{"compound": "Mo₃PtSe₂S₂Te₄", "space_group": "Cm", "method": "DFT (LDA)", "average DOS within approximately ±0.4 eV of the Fermi level [states/eV per atom]": 0.386}